First-principles data

At the r2SCAN+rVV10 on rescaled r2SCAN geometries level, nitrogen trapped by the oxygen vacancy in IrO2 (iridium oxide) (P42/mnm) (remark: not checked against measurements) shows a common logarithm of the vacancy content per matrix atom that puts half of the N in N–vacancy complexes at 100 °C of -76.7, a common logarithm of the vacancy content per matrix atom that puts half of the N in N–vacancy complexes at 400 °C of -42.5 and a common logarithm of the vacancy content per matrix atom that puts half of the N in N–vacancy complexes at 800 °C of -26.6.